* w-aluminum nitride, substitutional platinum impurity at the aluminum site (Pt_Al), charge -2, spin 1/2, about C1 symmetry, nucleus: N with 4 Al at 1.88 to 1.91 Å, 3.21 Å from the atom with the most spin: DFT-HSE06 principal ¹⁴N hyperfine value (smallest in size) 5.75 MHz, principal ¹⁴N hyperfine value (middle in size) 5.78 MHz, principal ¹⁴N hyperfine value (largest in size) 8.88 MHz, core-polarization part of the isotropic ¹⁴N hyperfine coupling -0.82 MHz